r²SCAN run on Ag5ZnIn (P4/mmm), Sn substituting for In, 1 in 4 finished: electronic density of states near the Fermi level (within about 0.4 eV) = 0.330 states/eV per atom
HSE06 run on Ca8Sb5Te (I-4), Pb substituting for Sb (site 1 of 2), 1 in 10 (remark: doubtful: the average over energy may be far from the value at the Fermi level itself, and can even change the other way) finished: electronic density of states near the Fermi level (within about 0.4 eV) = 0.287 states/eV per atom
TASK run on La₂PdAgGe₂ (P6̄m2, No. 187) finished: electronic density of states near the Fermi level (within about 0.4 eV) = 0.508 states/eV per atom
HSE06 run on HfZrMoRh (F4̄3m, No. 216) finished: electronic density of states near the Fermi level (within about 0.4 eV) = 0.540 states/eV per atom